Calculated properties

[LDA] In6GaP4As3 [#160] (remark: doubtful: it includes the strain energy of another functional's geometry): heat of formation = -0.22 eV per atom